Simulation summary

| crystal | case | theory | remark | initial-state O 1s binding-energy shift (relative to its element's mean in the defect-free film) [eV] | initial-state O 1s binding-energy shift (relative to the same atom without the defect) [eV] |
|---|---|---|---|---|---|
| a-In–Ga–Zn–O with cation ratio In:Ga:Zn = 2:2:1 | O atom (bonded to 2 Ga and 1 Zn; 3.52 Å from the defect) at interstitial H (charge -1; as a hydroxyl; nearest metals Zn at 2.5 Å, Ga at 2.5 Å, In at 2.7 Å, Ga at 2.8 Å and Ga at 2.8 Å) | DFT-r2SCAN | not checked against measurements; a learned potential made the glass; metals trap two of the electrons, and in HSE06 such forms are almost never as stable as charge +1; without the cell's charged background, about 0.2 eV higher per unit of positive charge; with the core hole its sign may differ | -0.01 | -0.18 |
| amorphous InGaZnO4 | O atom (of a hydroxyl; neighbours Ga at 1.88 Å (which has 4 O), Zn at 2.28 Å (5 O), In at 2.31 Å (3 O); H at 1.021 Å; 1.02 Å from the defect) at interstitial H (charge -1; as a hydroxyl; nearest metals Ga at 2.3 Å, Ga at 2.5 Å, Zn at 2.8 Å, In at 2.9 Å and In at 3.0 Å) | DFT-r2SCAN | not checked against measurements; a learned potential made the glass; it may ionize in a larger cell; metals trap two of the electrons, and in HSE06 such forms are almost never as stable as charge +1; includes a lasting rearrangement of the glass; without the cell's charged background, about 0.2 eV higher per unit of positive charge; with the core hole its sign may differ | 0.76 | 0.43 |
| a-In–Ga–Zn–O with cation ratio In:Ga:Zn = 1:1:2 | O atom (bonded to 1 In and 3 Zn; 3.18 Å from the defect) at an O vacancy (charge +2; the missing O was bonded to 2 In and 2 Zn; nearest metals Zn at 2.0 Å, In at 2.4 Å, In at 2.4 Å, Zn at 3.0 Å and Ga at 3.4 Å) | DFT-r2SCAN | not checked against measurements; a learned potential made the glass; includes a lasting rearrangement of the glass; without the cell's charged background, about 0.2 eV higher per unit of positive charge; with the core hole its sign may differ | 0.62 | 0.20 |
| a-In–Ga–Zn–O with cation ratio In:Ga:Zn = 2:1:1 | O atom (bonded to 2 In and 1 Ga; 3.20 Å from the defect) at an O vacancy (charge +2; the missing O was bonded to 2 In and 1 Ga; nearest metals In at 2.3 Å, Ga at 2.4 Å, In at 2.4 Å, In at 2.7 Å and Ga at 3.5 Å) | DFT-r2SCAN | not checked against measurements; a learned potential made the glass; includes a lasting rearrangement of the glass; without the cell's charged background, about 0.2 eV higher per unit of positive charge; with the core hole its sign may differ | 0.68 | 0.25 |